Calculated properties

r2SCAN + spin-orbit coupling predicts that Ba2LaGaS5 [P-1] has a SOC-induced valence-band spin splitting of 0.00 meV, a VB spin-splitting coefficient α of 0.00 eV Å, a conduction-electron spin splitting of 0.00 meV and a spin-splitting coefficient α for conduction electrons of 0.00 eV Å.